compound; functional; result
Mo(cyclo[C(CHCH3)CHCHCHCH])(EtCp) adsorbed on Mo(110); rev-vdW-DF2; "net Bader charge of the adsorbate -1.27 e; ΔWF on adsorption, 1.75 nm² per adsorbate -1.04 eV; highest adsorbate normal-mode frequency (harmonic approximation) 3143 cm⁻¹"
CH2C(O)CHCC adsorbed on Ru(10-11); rev-vdW-DF2; "net Bader charge of the adsorbate -1.28 e; ΔWF on adsorption, 0.93 nm² per adsorbate -0.25 eV; highest adsorbate normal-mode frequency (harmonic approximation) 3055 cm⁻¹"